First-principles data

| Crystal | System | Theory | Remark | Adsorption energy E_ads (negative = exothermic) [eV] |
|---|---|---|---|---|
| SiMe3F adsorbed on Ru(0001), with a quarter layer of O in hcp hollows (2×2) | adsorbed without dissociation, 0.99/nm² | vdW-DF2 | not checked against measurements | -0.63 |